Formula	Space group	System	Method	Remark	Result
otherwise H-covered Si(110)	-	gain peak (mostly the Ge-H stretch of GeH bonded to Ge and two Si) in the infrared difference spectrum (after less before, reacting groups only, field normal to the surface, 20 cm-1 line width) of the step SiH4(g) → SiH3* + H* (at two bonded surface atoms (bare Ge and bare Ge)), 1.3 nm² cell	r2SCAN+rVV10	not checked against measurements; this method's intensities are noisy on Si and Ge, and weak ones by twofold or more; the product may have lower forms	IR intensity gain per cell, expressed as a single line of equal peak height 12 km/mol
beta-Si3N4	P63/m	Cd on Si's site, net spin 1 μB at charge -1 and 0 μB at charge -2	HISS	-	mass-weighted lattice relaxation ΔQ between the -1 and -2 charge states 1.41 amu^½ Å; maximum atomic displacement between charge states -1 and -2 0.10 Å
gaseous (cyclopentadienyl)trimethoxotitanium (TiCp(OMe)3)	-	C atom (bonded to H, 2 C and Ti; one of 5 alike), isolated-molecule calculation	PBEsol ΔSCF on r2SCAN+rVV10 geometries	-	C 1s core-electron binding energy (CEBE) relative to vacuum after calibration to a single measured line 290.30 eV; EB(C 1s) − EB(C 1s of C bonded to 4 H in gas-phase CH4) -0.54 eV
IGZO	R3m	substitutional F impurity at the O site (FO), ordered configuration, Ga1Zn3-coordinated O site, defect charge +1, 1×10²⁰ defects per cm³, scattering by free carriers not included	PBEsol (partly with r2SCAN force constants) + T-matrix and Boltzmann transport	the same calculation in r2SCAN missed its lab check on dopants that give free carriers; the defect's scattering is probably a little low; the real, disordered material conducts heat much less well	⟨τph-def⁻¹⟩ at 0.5 THz 0.015 ns⁻¹; ⟨τph-def⁻¹⟩ at 1 THz 0.33 ns⁻¹; ⟨τph-def⁻¹⟩ at 1.5 THz 3.5 ns⁻¹; ⟨τph-def⁻¹⟩ at 2 THz 61 ns⁻¹; ⟨τph-def⁻¹⟩ at 3 THz 32 ns⁻¹; ⟨τph-def⁻¹⟩ at 4 THz 42 ns⁻¹
amorphous Al2O3 with 7.2×10¹⁴ OH/cm²	-	reaction OH* + HCOOH → O2CH* + H2O, 1.11 nm² slab cell, gas phase at 10 Pa	transition-state theory on optB88-vdW//r2SCAN+rVV10	r2SCAN+rVV10 missed its lab check on sticking probabilities; includes a surface proton's move; one patch of a glass that a learned potential made; the slab has a lower form; with estimated vibrations	Arrhenius Ea of the reaction from the adsorbed state at 250 °C 0.25 eV; log10 of the surface reaction rate constant relative to the adsorbed state, k in s⁻¹, T = 250 °C 10.7
silicon dangling bond back-bonded to three carbon atoms near the interface of Al2O3 with the (0001) face of 4H-SiC	-	0.8 Å into the 4H-SiC from interface 1, the Si face, (0001), of 4H-SiC against Al2O3, total charge +1, reaction: Si-H + H in a bond of the channel → bare Si + H2	DFT-r2SCAN	one path at one site in one model; an end point may not be fully relaxed; more than one step, with one saddle converged; the same calculation in HSE06 missed its lab check	energy of the transition state relative to the neutral dangling bond alone, H2 in the gas and a hole at the valence edge of 4H-SiC -0.77 eV
an O vacancy in amorphous Ga-Zn oxide (Ga:Zn = 1:1)	-	162-atom sample no. 1, Fermi level at the conduction band minimum, against ½O2	DFT-HSE06	a learned potential made the glass; not checked against measurements	E_f + Em (lowest formation energy, long-range migration barrier), q = +2 4.84 eV
2-atom Mo nanocluster on ML h-BN	-	lowest-energy isomer identified, without surface reaction	rev-vdW-DF2	the same calculation in r2SCAN+rVV10 missed its lab check; a cluster changed between flat and heaped in this method; the flat form isn't level	average adatom–adatom binding energy per atom of the cluster, isolated-adatom reference (positive = attractive) 2.20 eV; dissociation energy for loss of one atom as an isolated adatom 4.39 eV; energy per metal atom referenced to the bulk phase of the metal 4.31 eV; binding energy per atom relative to free atoms (positive = bound) 2.45 eV
the aqueous equilibrium [Co(H2O)6]³⁺ ⇌ [Co(OH)(H2O)5]²⁺ + H⁺	-	-	r2SCAN-D4/SMD//B3LYP-D4 with no outer waters and a literature proton hydration energy	the same calculation in ωB97M-V/SMD missed its lab check; the method's mean absolute error on like measurements is 4.0 log units	acid dissociation exponent at 25 °C -6.7
Si at the coincidence interface of Mo(110) with Si-terminated 3C-SiC(111)	-	one impurity atom per 0.84 nm², near-coincidence match of 6:5 surface cells, in-plane rotation 19.5°, misfit accommodated by straining SiC 2.3% and 0.2%	DFT-r2SCAN	not checked against measurements; an idealized interface, with no sites tried inside the SiC; includes a transfer of charge that parted faces wouldn't have	ΔE_seg^s, bulk Mo substitutional site → SiC fracture surface (negative if segregation is favored) -0.38 eV
BN(C(CH3)(NCH(CH3)2))(CH(CH3)2) in the adsorbed state on (0001)-oriented cobalt	-	-	rev-vdW-DF2	this method missed its lab check	formation energy ΔEf with respect to gaseous BH3, NH3, CH4 and H2 3.66 eV
an O vacancy in amorphous In-Ga-Zn oxide (In:Ga:Zn = 5:1:3)	-	mean over sites	HISS + transition-state theory with r2SCAN prefactors	a learned potential made the glass; not checked against measurements	log10 k_hop(100 °C) in s⁻¹, minimum-Em vacancy jump, vacancy charge +2 3.1; log10 k_hop(250 °C) in s⁻¹, minimum-Em vacancy jump, vacancy charge +2 5.9; log10 k_hop(400 °C) in s⁻¹, minimum-Em vacancy jump, vacancy charge +2 7.5
silicon-rich hydrogenated amorphous silicon nitride (SiN:H) with 13% H (modelled as Si52N56H16)	-	reaction Si-H + HF → Si-F + H2 of one molecule with one Si-H bond, at one 1.47 Å bond picked for a low transition state, with the attacked Si bonded to 1 H and 3 N, and the leaving H to 1 Si	PBE0-D3(BJ) on r2SCAN+rVV10 geometries	the glass is a bond-switching model	calculated gamma-point energy gap of the simulation cell before exposure to the molecule 4.08 eV; calculated zone-center band gap of the supercell with the intact molecule next to the reaction site 4.10 eV; calculated Γ-point electronic gap of the cell in the reaction's final state 4.08 eV
O vacancy with added F near the amorphous SiO2/amorphous InGaZnO4 interface (model 2)	-	a-InGaZnO4 side of interface 1, d = 6.6 Å	HISS	one site in one model; not checked against measurements	energy released on binding a free F atom, with the defect in charge state +1 both before and after 6.27 eV; F binding energy with EF at the conduction band edge of a-InGaZnO4 (free-atom reference, positive = bound) 5.18 eV
diamond-cubic Ge	Fd-3m	vacancy of Ge next to interstitial F, at the measured lattice, charge -2, spin 1/2, about C1 symmetry, nucleus: Ge with 4 Ge at 2.45 to 2.49 Å, 7.57 Å from the atom with the most spin	DD-PBE0 on HSE06 geometries	probably depends on the cell's size; sensitive to the k-mesh	Voronoi atomic spin population ρ 0.031 electrons
alpha-quartz silicon(IV) oxide	-	substitutional Cr impurity at the Si site (CrSi), charge -1, spin 3/2, about C2 symmetry, nucleus: O with 1 Si at 1.58 Å and 1 Cr at 1.83 Å, 1.83 Å from the atom with the most spin, mean of 2 alike	DFT-HSE06	-	¹⁷O isotropic hyperfine coupling constant 1.65 MHz; anisotropic ¹⁷O hyperfine coupling constant b (A∥ = a + 2b) 1.90 MHz; eQV_zz/h at the ¹⁷O nucleus -4.04 MHz; asymmetry parameter of the electric-field-gradient (EFG) tensor 0.30; Voronoi atomic spin population ρ 0.045 electrons; site-projected net spin of s character (PAW sphere) -0.001 electrons